compound & symmetry & case & method & remark & result \\
\hline
In2NS & R-3m & - & PBE+D3 & - & density of electronic states g(E) within roughly 0.4 eV on either side of the Fermi level 0.249 states/eV per atom \\
LiMnAs & P4/nmm & Zn substituting for Li, 1 in 8 & r2SCAN & doubtful & density of electronic states g(E) within roughly 0.4 eV on either side of the Fermi level 0.192 states/eV per atom \\
BaSrHgBi2 & Ima2 & - & WC & - & density of electronic states g(E) within roughly 0.4 eV on either side of the Fermi level 0.252 states/eV per atom \\
MoVS₄ & P-6m2, No. 187 & neutral point defect Vac_{V}, simulation box of 24 atoms & PBEsol & - & density of electronic states g(E) within roughly 0.4 eV on either side of the Fermi level 0.299 states/eV per atom; net μ_spin per cell 0.000 μ_B; maximum local spin moment 0.000 μ_B \\
TiSnSe₄ & P-3m1, No. 164 & point defect Nb_{Ti}, biaxial ε∥ = +1% on (0001), doping level 1/4 & LDA & - & density of electronic states g(E) within roughly 0.4 eV on either side of the Fermi level 0.346 states/eV per atom \\
ordered Sn₀.₂₅Ge₀.₇₅ & P6₃mc, No. 186 & - & rSCAN & - & density of electronic states g(E) within roughly 0.4 eV on either side of the Fermi level 0.061 states/eV per atom \\
ordered Zr₀.₅Ti₀.₅Si₂ & F222, No. 22 & - & r2SCAN & - & density of electronic states g(E) within roughly 0.4 eV on either side of the Fermi level 0.336 states/eV per atom \\
Zr₂N & P4₂/mnm, No. 136 & point defect O_{N}, 1 of 8 replaced & PBEsol & - & density of electronic states g(E) within roughly 0.4 eV on either side of the Fermi level 0.511 states/eV per atom \\
2H-TaS2 & P63/mmc & - & PBE & doubtful & density of electronic states g(E) within roughly 0.4 eV on either side of the Fermi level 0.618 states/eV per atom \\
NbVW2S7Se & Pm & - & optB88-vdW & doubtful & density of electronic states g(E) within roughly 0.4 eV on either side of the Fermi level 0.473 states/eV per atom \\
Ti₂NbCN₂ & Immm, No. 71 & - & TPSS & - & density of electronic states g(E) within roughly 0.4 eV on either side of the Fermi level 0.358 states/eV per atom \\
SnSi₄CGe₄ & Cm, No. 8 & neutral point defect V_{Si} (site 4 of 4), simulation box of 30 atoms & BLYP & - & density of electronic states g(E) within roughly 0.4 eV on either side of the Fermi level 0.240 states/eV per atom \\
Zr₃NbN₄ & I4/mmm, No. 139 & - & SCAN & - & density of electronic states g(E) within roughly 0.4 eV on either side of the Fermi level 0.393 states/eV per atom \\
TaW₃Se₄Te₄ & P3m1, No. 156 & neutral point defect V_{Se} (site 3 of 4), simulation box of 36 atoms & rVV10 & - & density of electronic states g(E) within roughly 0.4 eV on either side of the Fermi level 0.381 states/eV per atom \\
TaWSSe₃ & P3m1, No. 156 & point defect Cl_{S}, 1 of 4 replaced & r2SCAN & - & density of electronic states g(E) within roughly 0.4 eV on either side of the Fermi level 0.251 states/eV per atom \\
RuPdSi₄ & R-3m, No. 166 & neutral point defect V_{Si} (4-fold site), simulation box of 24 atoms & PBE & doubtful & density of electronic states g(E) within roughly 0.4 eV on either side of the Fermi level 0.389 states/eV per atom \\
HfWO4 & Cmmm & V substituting for W, 1 in 4 & PBE & - & density of electronic states g(E) within roughly 0.4 eV on either side of the Fermi level 0.659 states/eV per atom \\
rock-salt InN & - & - & PBEsol & doubtful: the average over energy may be far from the value at the Fermi level itself, and can even change the other way & density of electronic states g(E) within roughly 0.4 eV on either side of the Fermi level 0.180 states/eV per atom \\
lithium-intercalated graphite (LiC₆) & - & - & PBEsol & - & density of electronic states g(E) within roughly 0.4 eV on either side of the Fermi level 0.155 states/eV per atom \\
CuCr₂S₄ & I4₁/amd, No. 141 & neutral point defect Cu_{Cr}, simulation box of 28 atoms & vdW-DF-C09 & - & density of electronic states g(E) within roughly 0.4 eV on either side of the Fermi level 0.462 states/eV per atom; near-EF spin polarization 57.84 %; net μ_spin per cell 15.7 μ_B; maximum local spin moment 2.529 μ_B \\
Ta₂N₂SeS & P4mm, No. 99 & - & PBEsol & - & density of electronic states g(E) within roughly 0.4 eV on either side of the Fermi level 0.084 states/eV per atom; Hill-averaged shear modulus GH 62.62 GPa; E_VRH 170.9 GPa; energy of mixing ΔE_mix (reference states: TaNS and TaNSe, both in space group P4/nmm) 9.377 meV/atom; νH 0.364; aggregate compressional wave velocity VP 5.270 km s⁻¹ \\
Ti₃Se₄ & P6₃/m, No. 176 & neutral point defect V_{Ti}, simulation box of 28 atoms & PBE & - & density of electronic states g(E) within roughly 0.4 eV on either side of the Fermi level 0.677 states/eV per atom \\
MoTaS4 & P-6m2 & - & r2SCAN & - & density of electronic states g(E) within roughly 0.4 eV on either side of the Fermi level 0.328 states/eV per atom \\
TaTiSe₄ & P-6m2, No. 187 & neutral point defect Tiᵢ, simulation box of 24 atoms & r2SCAN & - & density of electronic states g(E) within roughly 0.4 eV on either side of the Fermi level 0.566 states/eV per atom \\
VMoCoNi3 & C2 & - & revPBE & - & density of electronic states g(E) within roughly 0.4 eV on either side of the Fermi level 1.020 states/eV per atom; energy of mixing ΔE_mix (reference states: VMoNi₄ and VMoCo₄, both in space group C2/m) 10.31 meV/atom \\
Zr₄CuAuSe₈ & F-43m, No. 216 & - & PBE & doubtful & density of electronic states g(E) within roughly 0.4 eV on either side of the Fermi level 0.395 states/eV per atom \\
ordered Hf₀.₂₅Ti₀.₇₅Si₂ & Amm2, No. 38 & point defect In_{Si} (next to 2 Hf, 6 Si and 4 Ti), x_In = 12.5% & PBE & - & density of electronic states g(E) within roughly 0.4 eV on either side of the Fermi level 0.314 states/eV per atom \\
Zr₂TiN₃ & I4/mmm, No. 139 & - & r2SCAN & - & density of electronic states g(E) within roughly 0.4 eV on either side of the Fermi level 0.377 states/eV per atom \\
MoGe₂ & Pnma, No. 62 & point defect Si_{Ge} (10-fold site), x_Si = 12.5% & PBEsol & - & density of electronic states g(E) within roughly 0.4 eV on either side of the Fermi level 0.140 states/eV per atom \\
TiV3O8 & C2/m & - & BLYP & - & density of electronic states g(E) within roughly 0.4 eV on either side of the Fermi level 0.489 states/eV per atom; near-EF spin polarization 87.29 %; maximum local spin moment 0.976 μ_B \\
Mg2Cu & Fddd & - & r2SCAN & - & density of electronic states g(E) within roughly 0.4 eV on either side of the Fermi level 0.310 states/eV per atom \\
Si₇CGe₆ & Cm, No. 8 & point defect Ga_{Si} (site 3 of 7), x_Ga = 14.3% & LDA & - & density of electronic states g(E) within roughly 0.4 eV on either side of the Fermi level 0.161 states/eV per atom \\